First-principles data

TiGaGe (space group Cmcm) was studied in r2SCAN, where its net magnetization equals 0.0 μB per atom.
Cu₅O₂(PO₄)₂ (space group P1̄) was studied in r2SCAN+U+rVV10, where its net magnetization equals 0.0 μB per atom.
tetragonal Sr₈Fe₈O₂₃ was studied in HSE06 (remark: the magnetic order is undecided), where its net magnetization equals 0.4 μB per atom.
CuGeSiP3 (space group Cc) was studied in r2SCAN, where its net magnetization equals 0.0 μB per atom.
Zr₃C₂Bi (space group P6₃/mmc) was studied in r2SCAN, where its net magnetization equals 0.0 μB per atom.
In4GeSb2Te (space group I-42m) was studied in r2SCAN, where its net magnetization equals 0.0 μB per atom.
Within r2SCAN, La₅AsS₄ (space group Immm) is found to have a net magnetization of 0.0 μB per atom.
Within r2SCAN+rVV10, SbI₃Br₂Cl₆ (space group P1̄) is found to have a net magnetization of 0.0 μB per atom.
Within r2SCAN, L10 manganese aluminum is found to have a net magnetization of 0.0 μB per atom.
Fe₅Co₃ (space group Im3̄m) was studied in PBEsol, where its net magnetization equals 2.3 μB per atom.
Ge₃Te₂Se (space group P3̄m1) was studied in r2SCAN+rVV10, where its net magnetization equals 0.0 μB per atom.
Within r2SCAN, LuNbO4 (space group P4/mmm) is found to have a net magnetization of 0.0 μB per atom.
Sc₂Mn₃Al (space group C2) was studied in r2SCAN, where its net magnetization equals 0.0 μB per atom.
ScRh₃B₂ (space group P6/mmm) was studied in r2SCAN (remark: the magnetic order is undecided), where its net magnetization equals 0.0 μB per atom.
La2Co2Ag (space group P4/mbm) was studied in r2SCAN, where its net magnetization equals 0.0 μB per atom.
Within r2SCAN+rVV10, ordered ScSe₀.₂₅S₀.₇₅ (space group R3̄m) is found to have a net magnetization of 0.0 μB per atom.